{"formula": "NaCl-type LiBr", "xc": "DFT (r2SCAN)", "average Bader charge of Li [e]": 0.91, "average Bader charge of Br [e]": -0.91}
{"formula": "intermetallic NbRhPdAu", "sg": "No. 119", "xc": "DFT (r2SCAN)", "average Bader charge of Nb [e]": 1.51, "average Bader charge of Rh [e]": -0.45, "average Bader charge of Pd [e]": -0.41, "average Bader charge of Au [e]": -0.65}
{"formula": "KY(BH4)4", "sg": "Cmcm", "xc": "DFT (r2SCAN)", "average Bader charge of K [e]": 0.89, "average Bader charge of Y [e]": 2.11, "average Bader charge of B [e]": 1.76, "average Bader charge of H [e]": -0.63}
{"formula": "CuLiSbO4", "sg": "No. 74", "xc": "r2SCAN+U", "average Bader charge of Li [e]": 0.91, "average Bader charge of Cu [e]": 1.20, "average Bader charge of Sb [e]": 3.00, "average Bader charge of O [e]": -1.28}